DFT results

compound	space group	theory	remark	energy of mixing from Pt4AgCu5 and Pt4AgTi5 in the Pmmm structure [meV/atom]
AgCuPt4Ti4	#25	EAM (force field)	doubtful: the cell and its end members may not have kept one structure	-18.55